Simulation summary

YAl₂GaN₄ in Pmm2 was studied in DFT (PBEsol), where its bulk modulus equals 164 GPa.
Within PET-OMAD-S (machine-learned potential), MgCdHgTe3 in Cm is found to have a bulk modulus of 37 GPa.
Within HSE06 hybrid DFT, MgAg2SiS4 in I-4 is found to have a bulk modulus of 59 GPa.
Within HSE06 hybrid DFT, Ca₄SbAs in P4/mmm is found to have a bulk modulus of 39 GPa.
Within rVV10, Bi₄Se₄I₃Cl in Cm is found to have a bulk modulus of 24 GPa.
HfV₂C₂ in Immm was studied in DFT (PBEsol), where its bulk modulus equals 215 GPa.
CaMgIn₂ in Fm-3m was studied in DFT (PBEsol), where its bulk modulus equals 42 GPa.
Within DFT (PBEsol), CsKSe in P4₂/mmc is found to have a bulk modulus of 15 GPa.
Within SOGGA, IrPdCuGa in F-43m is found to have a bulk modulus of 229 GPa.
Within HSE06 hybrid DFT, CaRuSi₂ in P4/mmm is found to have a bulk modulus of 122 GPa.
Hf2CoPtGe2 in P3m1 was studied in MACE-MPA-0 (machine-learned potential), where its bulk modulus equals 147 GPa.
In₂VAsO₈ in Amm2 was studied in DFT (PBEsol), where its bulk modulus equals 78 GPa.